Computed values

At the r²SCAN+rVV10 level, the reaction Mg-O + H2O → Mg-OH + H-O of one molecule with one Mg-O bond in amorphous MgAl2O4 (at one 2.08 Å bond picked as typical, with the attacked Mg bonded to 5 O, and the leaving O to 1 Al and 3 Mg at angles of 89°, 109° and 128° to the bond) (remark: this method missed its lab check on reaction energies; a learned potential made the glass; other bonds change too; the search is unsure in glasses with a metal) shows a ΔrG at 25 °C and gas partial pressures of 1 bar each of 1.31 eV, a ΔrG at 400 °C and gas partial pressures of 1 bar each of 1.97 eV and a ΔrG at 900 °C and gas partial pressures of 1 bar each of 2.81 eV.

According to r²SCAN molecular dynamics, the recoil ejection of O from the surface of α-quartz SiO2(0001) with 9.7 F per nm² (O atom 1.87 Å below the topmost atom, with 2 O-Si bonds to the surface, 12.62 eV recoil along the outward surface normal, 1.44 nm² cell, 0 K, single trajectory) has a ΔE_pot at 4.5 fs of 2.18 eV, a ΔE_pot at 9.67 fs of 5.15 eV, a ΔE_pot at 16.24 fs of 7.76 eV, a ΔE_pot at 25.05 fs of 8.88 eV, a ΔE_pot at 34.27 fs of 9.96 eV and a ΔE_pot at 48.98 fs of 10.77 eV.

According to HSE, interstitial F in amorphous In-Zn oxide (In:Zn = 1:3) (at a site where it rests at charge -1 as a fluoride ion, with F bonded to Zn at 2.02 Å, In at 2.19 Å, Fermi level at the conduction band minimum, against ½F2) (remark: a learned potential made the glass; not checked against measurements; one site in one model) has an E^f (q = -1) of -2.82 eV.

According to DD-PBE0 on HSE06 geometries, the V_In–Al_Zn complex in IGZO (P2/m) (Ga and Zn ordered in rows, charge -1, spin 1/2, on the In site with 6 O at a mean 2.19 Å, about Cs symmetry, nucleus: In with 6 O at 2.11 to 2.29 Å, 3.97 Å from the atom with the most spin, mean of 2 alike) (remark: the isotropic part lacks core polarization) has a ¹¹⁵In isotropic hyperfine constant of -2.81 MHz and a ¹¹⁵In anisotropic HF coupling A_aniso (A∥ = A_iso + 2A_aniso) of 0.25 MHz.